Compound & Symmetry & Case & Functional & Remark & E$_f$ [eV] \\
\hline
alpha-PbO2-type silicon(IV) oxide & - & neutral Vac$_{\mathrm{O}}$, 24-atom cell, Si-rich & AM05 & doubtful: it includes the strain energy of another functional's geometry & 2.42 \\
Ga3As2Sb & Cm & neutral As-on-Sb antisite, 30-atom cell, from the pure elements & PBE+D3(BJ) & doubtful: it includes the strain energy of another functional's geometry & -0.35 \\
In$_6$P$_5$As & C222, #21 & neutral Vac$_{\mathrm{In}}$ (next to 4 P), 24-atom cell, from the pure elements & DFT-LDA & doubtful: it includes the strain energy of another functional's geometry & 4.41 \\
cadmium dichloride & R-3m, #166 & neutral Cl$_{\mathrm{i}}$, 48-atom cell, Cd-rich & DFT-LDA & doubtful: it includes the strain energy of another functional's geometry & 2.98 \\
In$_3$P$_2$As & Imm2, #44 & neutral As$_{\mathrm{P}}$, 30-atom cell, from the pure elements & GGA-PBEsol & - & 0.05 \\
Ta4Zn5 & I4/mmm & neutral Ta vacancy, 27-atom cell, Ta-rich & GGA-PBE & - & 2.25 \\
ordered SnS$_{1.75}$Se$_{0.25}$ & Pm, #6 & neutral Vac$_{\mathrm{S}}$ (site 4 of 7), 24-atom cell, from the pure elements & PBE+D3(BJ) & - & 1.75 \\
AlGaAsSb & Pm, #6 & neutral Al$_{\mathrm{As}}$ (site 2 of 2), 32-atom cell, from the pure elements & DFT-LDA & - & 2.22 \\
ZrSnSe$_4$ & - & neutral Vac$_{\mathrm{Se}}$ (next to 2 Sn and 1 Zr) in a sheet, 36-atom cell, from the pure elements & GGA-PBE & doubtful & 0.50 \\
LaYAl$_6$ & P-6m2, #187 & neutral Al$_{\mathrm{i}}$, 48-atom cell, from the pure elements & SCAN & doubtful: it includes the strain energy of another functional's geometry & 2.17 \\
nickel tungsten oxide & P2/c, #13 & neutral W$_{\mathrm{Ni}}$, 24-atom cell, from the pure elements & r2SCAN+rVV10 & not the ground state & 1.26 \\
rock salt magnesium monosulfide & Fm-3m, #225 & neutral Cu$_{\mathrm{i}}$, 32-atom cell, Mg-rich & GGA-PBEsol & doubtful & 3.13 \\
Na$_3$Cl$_2$I & P-3m1, #164 & neutral Vac$_{\mathrm{Na}}$ (next to 6 Cl), 24-atom cell, from the pure elements & GGA-PBE & - & 3.32 \\
MgZn$_5$O$_6$ & R3, #146 & neutral Vac$_{\mathrm{Zn}}$ (site 3 of 3), 24-atom cell, from the pure elements & PW91 & doubtful: it includes the strain energy of another functional's geometry & 5.59 \\
ordered GeS$_{0.5}$Se$_{0.5}$ & Cm, #8 & neutral Ge$_{\mathrm{i}}$, 36-atom cell, from the pure elements & GGA-PBE & doubtful: it includes the strain energy of another functional's geometry & 2.82 \\
TiPdGe & P31m, #157 & neutral Vac$_{\mathrm{Ti}}$, 27-atom cell, from the pure elements & PET-OMat-S (machine-learned potential) & - & 2.03 \\